At the hybrid DFT (HSE06) level, CuLiPO4 (space group Pnma) (element: Li) shows a mean binding energy Eb of the Li atoms of 5.05 eV, a V_avg for 100% Li extraction of 5.05 V, a (V_filled − V_empty)/V_empty for Li insertion of -12.5 %, an energy of the fully Li-extracted structure relative to competing phases of 203 meV/atom and a calculated Eg (Li fully extracted) of 1.45 eV.